Computed values

Crystal; Case; Functional; Remark; Result
Mo(N(CH3)2)4(NH3) adsorbed on Mo/N-terminated β-Mo2N(001); -; RPBE//rev-vdW-DF2; "the same calculation in rev-vdW-DF2 missed its lab check; some starts fell apart, so it may be short-lived"; reaction energy to form it from solid molybdenum and gaseous CH4, NH3 and H2 10.87 eV
interstitial O in amorphous InGaZnO4 of low density (5.24 g/cm³); at a site where it rests at charge 0 as a peroxide ion, with O bonded to Ga at 1.93 Å, In at 2.28 Å, and O bonded to Zn at 1.96 Å, In at 2.22 Å, Fermi level at the conduction band minimum, against ½O2; HSE06; "a learned potential made the glass; not checked against measurements, and a related check on crystals missed; a single hole may be bound too weakly; one site in one model; a lower form of another sort isn't counted"; formation energy at charge -1 0.56 eV